First-principles data

Q: What does r²SCAN+rVV10 give for the etch step F2(g) → F (on a further Si and a further Si) + F (on its neighbour Si), with the surface's Si-Si parted (the first reaction of F2 near the Ge-Si back bond of (*Si)2(*SiH)GeH; Ge in place of the reacting Si atom) on Si(100)-(2×1):H with one H on each dimer atom (1.18 nm² cell)?
A: The zero-point correction to the reaction energy (from the separated reactants to the product) is 0.04 eV.